Computed values

DFT-r2SCAN run on Zn₃In₅ [P1̄, triclinic] finished: resistivity times mean free path along worst axis = 18.3 ×10⁻¹⁶ Ω m²
r2SCAN + SOC run on TeS₂ [R3̄m, rhombohedral] finished: valence spin splitting = 0.00 meV, valence spin splitting coefficient α = 0.00 eV Å, conduction spin splitting = 0.00 meV, conduction spin splitting coefficient α = 0.00 eV Å
DFT-r2SCAN run on Hf₄Ru₃Ir [I4/mmm, tetragonal] finished: electrons per atom (filled shells, Hf 5d) = 2.9, band centre from the Fermi level (filled shells, Hf 5d) = -3.52 eV, electrons per atom (filled shells, Ru 4d) = 7.4, band centre from the Fermi level (filled shells, Ru 4d) = -3.17 eV, electrons per atom (filled shells, Ir 5d) = 7.9, band centre from the Fermi level (filled shells, Ir 5d) = -4.05 eV
DFT-r2SCAN run on Li₂BaCaP₂ [P3̄m1, trigonal] finished: hole mass (in the ab plane) = 0.70 m_e, hole mass (along c) = 0.17 m_e